crystal	space group	functional	result
Ba2MgAu6Si	No. 166	PBEsol	elastic constant C44 15.09 GPa; Poisson's ratio (Hill average) 0.366; longitudinal speed of sound in a polycrystal 3.047 km/s; transverse speed of sound in a polycrystal 1.400 km/s; elastic Debye temperature 163.2 K
ordered ZrW0.5Mo1.5	No. 166	PET-OMat-S (machine-learned potential)	elastic constant C44 56.56 GPa; Poisson's ratio (Hill average) 0.352; longitudinal speed of sound in a polycrystal 5.233 km/s; transverse speed of sound in a polycrystal 2.500 km/s; elastic Debye temperature 316.6 K
In4GaAs3Sb2	No. 160	PBEsol	elastic constant C44 21.80 GPa; Poisson's ratio (Hill average) 0.300; Vickers hardness (empirical estimate) 3.494 GPa; longitudinal speed of sound in a polycrystal 3.807 km/s; transverse speed of sound in a polycrystal 2.034 km/s; elastic Debye temperature 218.7 K
HfTiNb2Ge2	I4mm	PET-OMat-S (machine-learned potential)	elastic constant C44 56.06 GPa; Poisson's ratio (Hill average) 0.312; longitudinal speed of sound in a polycrystal 5.120 km/s; transverse speed of sound in a polycrystal 2.677 km/s; elastic Debye temperature 340.7 K